First-principles data

With PBE+D3(BJ), we obtain for SnPtSe4 (P2/m, no. 10) a unit-cell edge length a of 5.355 Å, a b lattice parameter of 3.823 Å, a c-axis length of 6.589 Å, a density of 7.754 g/cm^3, a mean distance to the closest neighbouring atom of 2.567 Å and an interaxial angle β in the conventional cell of 90.95 °.